r2SCAN+rVV10 gives bismuth tellurobromide (BiTeBr) (No. 186) a mean Bader basin volume (Bi) of 25.9 Å³, a mean Bader basin volume (Te) of 41.9 Å³ and a mean Bader basin volume (Br) of 37.5 Å³.
r²SCAN predicts that Ti2MoAu (P4/mmm) has a mean Bader basin volume (Ti) of 10.4 Å³, a mean Bader basin volume (Mo) of 20.5 Å³ and a mean Bader basin volume (Au) of 23.5 Å³.
r2SCAN+rVV10 gives C12H6O4S2 (No. 14) a mean Bader basin volume (C) of 9.8 Å³, a mean Bader basin volume (H) of 5.6 Å³, a mean Bader basin volume (O) of 13.7 Å³ and a mean Bader basin volume (S) of 23.8 Å³.
r²SCAN predicts that Pt5Cu (No. 12) has a mean Bader basin volume (Pt) of 15.6 Å³ and a mean Bader basin volume (Cu) of 10.3 Å³.
r2SCAN+rVV10 gives Tl3Y3UTe8 (R-3m) a mean Bader basin volume (Tl) of 32.4 Å³, a mean Bader basin volume (Y) of 16.5 Å³, a mean Bader basin volume (U) of 22.9 Å³ and a mean Bader basin volume (Te) of 45.7 Å³.
r²SCAN gives Eu2Co2GeC (No. 71) a mean Bader basin volume (Eu) of 20.2 Å³, a mean Bader basin volume (Co) of 16.2 Å³, a mean Bader basin volume (Ge) of 23.7 Å³ and a mean Bader basin volume (C) of 13.6 Å³.
r2SCAN+U+rVV10 gives CsNaFe2Br8 (No. 2) a mean Bader basin volume (Cs) of 40.1 Å³, a mean Bader basin volume (Na) of 9.6 Å³, a mean Bader basin volume (Fe) of 12.4 Å³ and a mean Bader basin volume (Br) of 40.6 Å³.
r2SCAN+rVV10 predicts that C10H8Cl2N2O2 (Cc) has a mean Bader basin volume (C) of 8.2 Å³, a mean Bader basin volume (H) of 5.2 Å³, a mean Bader basin volume (O) of 17.4 Å³, a mean Bader basin volume (N) of 13.4 Å³ and a mean Bader basin volume (Cl) of 30.4 Å³.
r²SCAN predicts that Ti3Pd2In3 (No. 189) has a mean Bader basin volume (Ti) of 11.6 Å³, a mean Bader basin volume (Pd) of 21.3 Å³ and a mean Bader basin volume (In) of 22.6 Å³.
r²SCAN predicts that Li3CeY2S6 (No. 12) has a mean Bader basin volume (Li) of 4.0 Å³, a mean Bader basin volume (Ce) of 19.6 Å³, a mean Bader basin volume (Y) of 14.2 Å³ and a mean Bader basin volume (S) of 32.3 Å³.
r²SCAN gives V5Ru6In (No. 71) a mean Bader basin volume (V) of 9.4 Å³, a mean Bader basin volume (Ru) of 17.7 Å³ and a mean Bader basin volume (In) of 14.2 Å³.
r²SCAN predicts that La3RhPd2InSn2 (No. 38) has a mean Bader basin volume (La) of 22.4 Å³, a mean Bader basin volume (Rh) of 22.0 Å³, a mean Bader basin volume (Pd) of 25.4 Å³, a mean Bader basin volume (In) of 23.8 Å³ and a mean Bader basin volume (Sn) of 25.1 Å³.
r2SCAN+rVV10 gives Rb4US5 (No. 79) a mean Bader basin volume (Rb) of 28.7 Å³, a mean Bader basin volume (U) of 19.6 Å³ and a mean Bader basin volume (S) of 36.6 Å³.
r2SCAN+rVV10 predicts that Ag2SiTe3 (No. 9) has a mean Bader basin volume (Ag) of 24.7 Å³, a mean Bader basin volume (Si) of 17.2 Å³ and a mean Bader basin volume (Te) of 37.2 Å³.
r²SCAN predicts that Cs2Mg(SO4)2·6H2O (P21/c) has a mean Bader basin volume (Cs) of 36.6 Å³, a mean Bader basin volume (Mg) of 4.7 Å³, a mean Bader basin volume (H) of 1.7 Å³, a mean Bader basin volume (S) of 3.6 Å³ and a mean Bader basin volume (O) of 18.0 Å³.
r²SCAN predicts that ScHf5Zr6 (No. 65) has a mean Bader basin volume (Sc) of 13.5 Å³, a mean Bader basin volume (Hf) of 26.0 Å³ and a mean Bader basin volume (Zr) of 22.1 Å³.